Simulation summary

Q: What does r²SCAN+SOC give for Ta_Nb in NbMoN2 (P-6m2, #187) (1 out of 8) (remark: doubtful: it includes the strain energy of another functional's geometry)?
A: The substitution energy is 0.0 eV.

Task: estimate the r2SCAN result for O substituting for P in zinc-blende BP (F-43m) (1 in 27) (remark: doubtful).
Answer: substitution energy 1.1 eV

Q: What does LDA give for B_Si (site 3 of 5) in ordered Ge0.375Si0.625 (P3m1, #156) (1 out of 20)?
A: The substitution energy is 0.8 eV.

Q: What does PBE give for Ga_In in Sc6In2CN (Fm-3m, #225) (1 out of 8)?
A: The substitution energy is -0.1 eV.